Within DFT (PBEsol), Ga2Al4AsP2Sb3 [Pm] is found to have an atomic volume of 25 Å³ per atom.